## TiW<sub>6</sub> (space group Fmmm, no. 69), (001) in-plane biaxial strain of +2.4%
DFT-r2SCAN results
D(E) averaged from about 0.2 eV below to about 0.2 eV above E<sub>F</sub>: 0.597 states/eV per atom

## HAsTe3 (space group R-3)
PBE+D4 results
D(E) averaged from about 0.2 eV below to about 0.2 eV above E<sub>F</sub>: 0.460 states/eV per atom

## AgPd<sub>2</sub>Sn (space group R3m, no. 160)
DFT-PBE results
D(E) averaged from about 0.2 eV below to about 0.2 eV above E<sub>F</sub>: 0.340 states/eV per atom

## TaNi3Cu3Ga (space group Pmmm), at 4 GPa
DFT-PBEsol results
D(E) averaged from about 0.2 eV below to about 0.2 eV above E<sub>F</sub>: 0.939 states/eV per atom

## rocksalt vanadium mononitride
DFT-r2SCAN results
D(E) averaged from about 0.2 eV below to about 0.2 eV above E<sub>F</sub>: 0.844 states/eV per atom

## CoB (space group Pnma), -1% uniaxial strain along [100]
DFT-PBE results
remark: doubtful
D(E) averaged from about 0.2 eV below to about 0.2 eV above E<sub>F</sub>: 0.149 states/eV per atom

## C<sub>2</sub>SiTa (space group R3m, no. 160), at the lattice parameters of TiSiC<sub>2</sub>
DFT-r2SCAN results
D(E) averaged from about 0.2 eV below to about 0.2 eV above E<sub>F</sub>: 0.335 states/eV per atom
average electron speed at the Fermi level: 4.110 10⁵ m/s
Hill shear modulus: 106.1 GPa
VRH Young's modulus: 279.3 GPa
elastic modulus C<sub>11</sub>: 452.3 GPa
elastic modulus C<sub>12</sub>: 151.3 GPa

## AsBBiIn (space group R3m, no. 160), at the lattice parameters of InBAsSb
DFT-PBE results
remark: doubtful
D(E) averaged from about 0.2 eV below to about 0.2 eV above E<sub>F</sub>: 0.066 states/eV per atom

## As<sub>3</sub>CuMg<sub>4</sub> (space group P-6m2, no. 187), P = 2 GPa
DFT-r2SCAN results
D(E) averaged from about 0.2 eV below to about 0.2 eV above E<sub>F</sub>: 0.099 states/eV per atom

## In<sub>3</sub>Li (space group Pm-3m, no. 221)
DFT (LDA) results
D(E) averaged from about 0.2 eV below to about 0.2 eV above E<sub>F</sub>: 0.399 states/eV per atom

## AgCo (space group P6<sub>3</sub>/mmc, no. 194)
DFT-PBEsol results
D(E) averaged from about 0.2 eV below to about 0.2 eV above E<sub>F</sub>: 1.132 states/eV per atom
average electron speed at the Fermi level: 3.103 10⁵ m/s
spin polarisation near the Fermi level: -73.92 %
maximum local spin moment: 1.785 Bohr magnetons

## CCd<sub>2</sub>Li<sub>4</sub>S<sub>2</sub> (space group P4/mmm, no. 123)
DFT-PBE results
D(E) averaged from about 0.2 eV below to about 0.2 eV above E<sub>F</sub>: 0.293 states/eV per atom

## MoS<sub>4</sub>Ta (space group P-6m2, no. 187), under +2.25% shear between [1-100] and [11-20]
PBE+D3(BJ) results
D(E) averaged from about 0.2 eV below to about 0.2 eV above E<sub>F</sub>: 0.385 states/eV per atom
strain energy: 2.296 meV atom⁻¹
shear stress τ: 1.732 GPa

## LiSn2B4 (space group Amm2), on the lattice of LiSn2C4
DFT (LDA) results
remark: doubtful
D(E) averaged from about 0.2 eV below to about 0.2 eV above E<sub>F</sub>: 0.358 states/eV per atom

## Pt2SnSi (space group Pmn21)
rev-vdW-DF2 results
D(E) averaged from about 0.2 eV below to about 0.2 eV above E<sub>F</sub>: 0.306 states/eV per atom

## CdWMoO6, isolated sheet
DFT-r2SCAN results
D(E) averaged from about 0.2 eV below to about 0.2 eV above E<sub>F</sub>: 0.335 states/eV per atom